* 2H-SnS2 (P-3m1), +1.6% biaxial strain in the (10-10) plane: r2SCAN+D3(BJ) atomic volume 23.6 Å^3/atom
* NiV (#123): DFT-r2SCAN atomic volume 11.6 Å^3/atom